* amorphous SiO<sub>2</sub> with a surface OH density of 4.1 nm⁻², C atom (in C12H31MoN4; bonded to 3 H and N; one of 4 alike) of reacted Mo(NtBu)2(NMe2)2 (turned into C12H31MoN4 (with H from the slab, on O)), adsorption density 0.34 nm⁻²: HSE06 ΔSCF on r²SCAN+rVV10 geometries (remark: not checked against measurements; one small patch, and a learned potential made the glass; the surface is metastable, as it has a lower form; other products may be lower) core-level C 1s binding-energy shift (relative to C bonded to 3 H and N in gaseous Mo(NtBu)2(NMe2)2) -0.07 eV